First-principles data

KTlS5 in Cm by r2SCAN meta-GGA => mean distance d_avg of the 10 nearest atoms from the K site 3.507 angstrom